DFT results

According to RPBE//rev-vdW-DF2, SiH3Cl adsorbed on Co/Si-terminated CoSi(100) precovered with 3.2 Me-amd per nm² (1.56 nm² cell, Me-amd: N,N'-dimethylacetamidinate) (remark: the same calculation in rev-vdW-DF2 missed its lab check on clean surfaces; the surface itself rearranges; the layer rearranges into a higher form than its reference, and a lower one may exist; it may split as it lands; the layer has a lower arrangement that the search missed; the clean surface's cell may differ in width) has a change in adsorption energy relative to the clean surface (positive = weaker binding) of 1.55 eV.
At the optB88-vdW//rev-vdW-DF2 level, MoI4 adsorbed on Si-terminated tetragonal MoSi2(112) precovered with 5.6 I per nm² (1.24 nm² cell) (remark: the same calculation in rev-vdW-DF2 missed its lab check on clean surfaces; the surface itself rearranges; an adsorbed state may be short-lived; it may split as it lands; the search may have missed a lower arrangement of the layer; it binds differently on the clean surface) shows a change in adsorption energy relative to the clean surface (positive = weaker binding) of 2.68 eV.
According to rev-vdW-DF2, MoCp(CO)2(NO) adsorbed on Mo(110) precovered with 4.6 O per nm² (lateral cell area: 1.75 nm²) (remark: this method missed its lab check on clean surfaces; an adsorbed state may be short-lived; it may split as it lands) has a change in adsorption energy relative to the clean surface (positive = weaker binding) of 0.14 eV.
According to r²SCAN+rVV10//rev-vdW-DF2, HCHO on Rh(111) at an initial Cp coverage of 1.9 nm⁻² (lateral cell area: 1.57 nm²) (remark: the same calculation in rev-vdW-DF2 missed its lab check on clean surfaces; the slab's lower magnetic state isn't used; the clean surface's cell may differ in width) has a change in adsorption energy relative to the clean surface (positive = weaker binding) of 0.01 eV.
According to optB88-vdW//rev-vdW-DF2, I adatom on Ir(111) at an hfac precoverage of 1.9×10¹⁴ cm⁻² (1.61 nm² cell, hfac: hexafluoroacetylacetonate) (remark: the same calculation in rev-vdW-DF2 missed its lab check on clean surfaces; the clean surface's cell may differ in width) has a change in adsorption energy relative to the clean surface (positive = weaker binding) of 0.03 eV.
According to RPBE//rev-vdW-DF2, (CH3)2NNH2 on Ru(0001) in the presence of preadsorbed acac (2.5 ligands/nm²) (1.59 nm² cell, acac: acetylacetonate) (remark: the same calculation in rev-vdW-DF2 missed its lab check on clean surfaces; the clean surface's cell may differ in width) has a change in adsorption energy relative to the clean surface (positive = weaker binding) of 0.55 eV.
At the optB88-vdW//rev-vdW-DF2 level, Si3H8 on MnP-type RhSi(011) (axes b < a < c), Si termination, precovered with 7.6 Cl per nm² (lateral cell area: 1.58 nm²) (remark: the same calculation in rev-vdW-DF2 missed its lab check on clean surfaces; an adsorbed state may be short-lived; it may split as it lands; it binds differently on the clean surface) shows a change in adsorption energy relative to the clean surface (positive = weaker binding) of 0.36 eV.
According to RPBE//rev-vdW-DF2, adsorbed Al(CH3)2 on Al-terminated Al3Ta(110) carrying 5.7 pre-adsorbed I per nm² (lateral cell area: 1.4 nm²) (remark: the same calculation in rev-vdW-DF2 missed its lab check on clean surfaces; an adsorbed state may be short-lived; it binds differently on the clean surface) has a change in adsorption energy relative to the clean surface (positive = weaker binding) of -0.52 eV.